We ran DFT (PBE) on TaPd5 (F-43m) (on the lattice of HfPd5) and found that its density of electronic states g(E) within roughly 0.2 eV on either side of the Fermi level is 0.542 states/eV per atom. When TiReGe (P-62m, no. 189) (+2% uniaxial strain along [11-20], other dimensions held) is calculated with DFT-LDA, the density of electronic states g(E) within roughly 0.2 eV on either side of the Fermi level is 0.245 states/eV per atom. When SiBC (P-6m2, no. 187) is calculated with DFT (PBE), the formation energy from the elements is 0.47 eV atom⁻¹. When KLaZr2O6 (Fm-3m, no. 225) is calculated with AM05, the calculated Eg^dir is 2.543 eV. When PtAu (P-6m2, no. 187) is calculated with PET-OMAD-S (machine-learned potential), the atomic volume is 16.0 Å^3/atom. We ran PET-MAD-S 1.6 (machine-learned potential) on Cs2TlGaBr3F3 (R3m, no. 160) and found that its lowest optical-branch frequency at the BZ center (negative for an imaginary mode) is -66.10 cm^-1. When ordered InAs0.5Sb0.5 (P-4m2, no. 115) is calculated with vdW-DF-cx (remark: doubtful), the single-crystal elastic constant C44 is 26.80 GPa, the Hill-averaged Poisson ratio is 0.309, the Vickers hardness (empirical model) is 3.085 GPa, the longitudinal sound velocity vl (polycrystalline) is 3.666 km s⁻¹, the transverse wave speed cT in a polycrystalline solid is 1.925 km s⁻¹ and the Debye temperature derived from elastic moduli is 201.7 K. When TiSnNbSe6 (Cm, no. 8) is calculated with PBE+D3(BJ), the a is 19.36 angstrom, the cell parameter along the b axis is 3.565 angstrom, the lattice constant c is 5.866 angstrom, the calculated density is 6.017 g/cm³, the avg. NN distance rNN is 2.587 angstrom and the cell angle beta (conventional cell) is 91.03 degrees. When Sc4Ga3PN8 (Pm, no. 6) is calculated with DFT (r2SCAN), the density of electronic states g(E) within roughly 0.4 eV on either side of the Fermi level is 0.140 states/eV per atom. We ran PBE+U on wakefieldite (YVO4) and found that its formation energy from the elements is -3.21 eV atom⁻¹. We ran DFT (PBEsol) on TaCo2Cu (P3m1) and found that its formation energy from the elements is 0.26 eV atom⁻¹. We ran r2SCAN+rVV10 on alpha-Hg2MoO4 and found that its a is 8.717 angstrom, its cell parameter along the b axis is 11.58 angstrom, its lattice constant c is 4.896 angstrom, its calculated density is 8.274 g/cm³, its avg. NN distance rNN is 1.913 angstrom and its cell angle beta (conventional cell) is 114.3 degrees.